Relaxed structures from a DFT study of the gas-phase abstraction TaCl5 + GeH3 → TaCl4 + GeH3Cl

They can include metastable forms and fragments. Learned potentials proposed many of the starting structures.

The products' complex (5 Cl, 1 Ge, 3 H and 1 Ta atoms, doublet), relaxed in ωB97X-D3(BJ):
10
pbc="F F F"
Ta 1.103 -0.672 1.209
Cl 0.407 1.498 -0.216
Cl 1.782 -2.494 2.431
Cl 1.962 -1.389 -0.795
Cl 1.889 0.931 2.645
Cl -1.182 -0.977 1.376
Ge -1.277 0.844 -1.483
H -1.011 -0.621 -1.794
H -2.538 1.121 -0.676
H -1.135 1.759 -2.699

The reactants' complex (5 Cl, 1 Ge, 3 H and 1 Ta atoms, doublet), relaxed in ωB97X-D3(BJ):
10
pbc="F F F"
Ta 0.503 -0.961 0.62
Cl -1.408 -2.149 0.125
Cl 1.215 -1.38 -1.541
Cl 2.01 0.823 0.676
Cl -0.708 0.126 2.268
Cl 1.705 -2.457 1.82
Ge -0.689 1.284 -0.838
H 0.217 1.57 -2.035
H -0.797 2.458 0.132
H -2.047 0.686 -1.227
